HfO2 containing a three-coordinate vacancy with Δμ(O) set to −3.7 eV
functional: HSE
remark: Fermi level 2 eV below the conduction edge
ΔE_form: 2.53 eV

V2Cr2Pb5O16 [C2]
functional: HSE
calculated direct band gap: 3.35 eV